Simulation summary

Cs5Cu2In2ReSe10 in C2/c
functional: r2SCAN+rVV10
magnetic moment: 0.00 μB/atom

BaSr₆GdMg₈O₁₆ in Pm
functional: DFT-r2SCAN
magnetic moment: 0.00 μB/atom